First-principles data

* Ba2F6Mg (P-3m1), neutral lithium interstitial (Li_i), cell size N_atoms = 27: DFT-PBEsol (remark: doubtful) total magnetic moment per cell 0.124 μB, highest spin moment of any atom 0.006 μB